DFT results

Q: What does r²SCAN give for LaRuSi2 (P21/m, #11)?
A: The bulk modulus B0 is 125 GPa.

Task: estimate the r²SCAN result for FeCoAs4 (P2/m).
Answer: bulk modulus B0 135 GPa

Q: What does r²SCAN give for gamma-TiAl (P4/mmm)?
A: The bulk modulus B0 is 115 GPa.
Experiment gives TiAl (γ, P4/mmm) a bulk modulus of 110 GPa (298 K).

Q: What does r²SCAN give for NaAgGa2O4 (I-4, #82)?
A: The bulk modulus B0 is 96 GPa.

Task: estimate the r²SCAN result for GaHf3N2 (R3m).
Answer: bulk modulus B0 191 GPa

Q: What does r²SCAN give for VMn2NiAs2 (Pmc21, #26)?
A: The bulk modulus B0 is 104 GPa.

Q: What does r²SCAN give for TaNi4Ir (F-43m)?
A: The bulk modulus B0 is 273 GPa.

Task: estimate the r²SCAN result for AgAl4 (R-3m, #166).
Answer: bulk modulus B0 98 GPa

Q: What does r2SCAN+U give for SrV4O9 (P4/n, #85)?
A: The bulk modulus B0 is 55 GPa.

Q: What does r²SCAN give for Ti5Sb (C2/m, #12)?
A: The bulk modulus B0 is 108 GPa.

Task: estimate the r²SCAN result for GdScSi (I4/mmm, #139).
Answer: bulk modulus B0 75 GPa

Q: What does r²SCAN give for Hf6Co8Be15 (Fm-3m, #225)?
A: The bulk modulus B0 is 147 GPa.

Task: estimate the r2SCAN+rVV10 result for Cd5TeSe4 (I-4).
Answer: bulk modulus B0 51 GPa

Q: What does r2SCAN+U give for cobalt arsenate (P21/c, #14)?
A: The bulk modulus B0 is 93 GPa.

Task: estimate the r2SCAN+rVV10 result for Li4B2O5 (C2/c, #15).
Answer: bulk modulus B0 76 GPa

Task: estimate the r²SCAN result for Zr5Bi (Cmmm, #65).
Answer: bulk modulus B0 94 GPa